gas-phase ion-pair formation e⁻ + Ga(OMe) → Ga⁺ + OCH3⁻ + e⁻ by CCSD(T)//ωB97X-D3(BJ) (remark: not checked against measurements) => thermochemical threshold at 0 K 8.58 eV
low-density amorphous InGaZnO₄ (5.24 g/cm³), O atom (bonded to 3 In and 1 Zn; 3.84 Å from the defect) at an O vacancy (charge 0; the missing O was bonded to 1 In, 1 Ga and 1 Zn; nearest metals Zn at 1.7 Å, In at 1.7 Å, Ga at 2.8 Å, In at 3.1 Å and Ga at 3.3 Å) by HSE06 on r²SCAN geometries (remark: such values missed their lab check; a learned potential made the glass) => nuclear quadrupole coupling constant C_Q of ¹⁷O 2.48 MHz
amorphous In-Ga-Zn oxide (In:Ga:Zn = 2:1:1), O atom (bonded to 1 In and 2 Ga; 3.49 Å from the defect) at an O vacancy holding one H (charge +1; as H on metal; the missing O was bonded to 1 In and 2 Ga; nearest metals Ga at 1.8 Å, In at 2.0 Å, Ga at 2.7 Å, Zn at 3.2 Å and In at 3.3 Å) by HSE06 on r²SCAN geometries (remark: such values missed their lab check; a learned potential made the glass) => nuclear quadrupole coupling constant C_Q of ¹⁷O 4.82 MHz
TiNi₂Cu (space group Pmmn, no. 59), top-surface normal (011), J in the surface plane, J ⊥ [100], single crystal, p = 0, b > a setting by r²SCAN + a Boltzmann size-effect model (remark: not checked against measurements; its bulk resistivity comes from a calculation that missed its lab check) => film resistivity ρ at t = 5 nm, T = 295 K 31.3 micro-ohm cm, film resistivity ρ at t = 10 nm, T = 295 K 25.6 micro-ohm cm, film resistivity ρ at t = 20 nm, T = 295 K 22.2 micro-ohm cm